1. CsAgO [I4/mmm], +2% biaxial strain in the (001) plane, other dimensions held: PBE (remark: without LO-TO splitting) highest optical phonon frequency at Γ 452 cm-1
2. BAl2N3 [P3m1]: PBE (remark: without LO-TO splitting) highest optical phonon frequency at Γ 1065 cm-1
3. Nb4N [Pm-3m]: PBEsol (remark: without LO-TO splitting) highest optical phonon frequency at Γ 603 cm-1
4. α-lithium aluminium oxide: PBEsol (remark: without LO-TO splitting) highest optical phonon frequency at Γ 714 cm-1
5. Cu2HgSiSe4 [I-4]: PET-OMat-S (machine-learned potential) (remark: without LO-TO splitting) highest optical phonon frequency at Γ 355 cm-1
6. LaLi2In [Fm-3m], at 2 GPa: PET-OMat-S (machine-learned potential) (remark: without LO-TO splitting) highest optical phonon frequency at Γ 324 cm-1
7. SrReO3 [P63mc]: MACE-MPA-0 (machine-learned potential) (remark: doubtful: it relaxed to a cell whose proportions differ from the given one's by over 8%; without LO-TO splitting) highest optical phonon frequency at Γ 652 cm-1
8. CaFCl [F-43m]: PET-OMAD-S (machine-learned potential) (remark: without LO-TO splitting) highest optical phonon frequency at Γ 260 cm-1
9. NbSiO4 [Cmmm]: MACE-MPA-0 (machine-learned potential) (remark: without LO-TO splitting) highest optical phonon frequency at Γ 824 cm-1
10. CuCoNi2 [F-43m]: SevenNet-l3i5 (machine-learned potential) (remark: without LO-TO splitting) highest optical phonon frequency at Γ 273 cm-1
11. BeGa2O4 [P21/m], +2.4% biaxial strain in the (001) plane: PET-OMat-S+D3(BJ) (machine-learned potential) (remark: without LO-TO splitting) highest optical phonon frequency at Γ 819 cm-1
12. SnMoO4F2 [Pmmm]: PET-OMAD-S (machine-learned potential) (remark: without LO-TO splitting) highest optical phonon frequency at Γ 926 cm-1